{"formula": "Pb₃CaBr₈", "sg": "R3̄m", "xc": "r2SCAN shifted to the HSE06 gap + spin-orbit coupling", "RI (long-wavelength limit)": 2.14, "high-frequency dielectric constant": 4.56, "RI at 589 nm": 2.25, "long-wavelength Δn": 0.099, "birefringence at 589 nm": 0.118, "Abbe number": 12}
{"formula": "C₃₀H₂₄Cl₆N₄O₈Zn₂", "sg": "P1̄", "xc": "r2SCAN+rVV10", "volume per atom [A^3/atom]": 11.1}
{"formula": "RePbO₄Cl", "sg": "Pmn2₁", "xc": "r²SCAN", "mean Bader basin volume V_Bader of Pb [Å3]": 22.2, "mean Bader basin volume V_Bader of Re [Å3]": 10.9, "mean Bader basin volume V_Bader of O [Å3]": 15.0, "mean Bader basin volume V_Bader of Cl [Å3]": 28.7}
{"formula": "Mn₂NaS₄", "sg": "P2/m", "xc": "r²SCAN", "saturation magnetization [T]": 0.002, "electron spin polarisation at εF [%]": -1}
{"formula": "Li₄Ge₅O₁₂", "sg": "P1̄", "xc": "r2SCAN shifted to the HSE06 gap", "RI at 589 nm (vibration direction 21° from a)": 1.77, "refractive index n along b* at 589 nm": 1.80, "589 nm refractive index for polarization 33° off the c-axis": 1.82}
{"formula": "Mn₂Ba₃Ge₄O₁₄", "sg": "C2", "xc": "r2SCAN+U", "me* (10° from [001]) [mₑ]": 2.2, "electron mass parallel to the b-axis [mₑ]": 2.3, "electron effective mass at 10° from the normal to the bc plane [mₑ]": 7.4}
{"formula": "C₁₇H₁₂FN₃OS₂", "sg": "P1̄", "xc": "HSE06", "theoretical bandgap energy [eV]": 3.80}
{"formula": "TlRhF5", "sg": "C2/c", "xc": "HSE06", "theoretical bandgap energy [eV]": 1.74}